Computed values

Ca2GdRuO6 (space group P21/c) / HSE06 / calculated bandgap 2.49 eV
LiMo2O4 (space group Imm2) / HSE06 / calculated bandgap 1.39 eV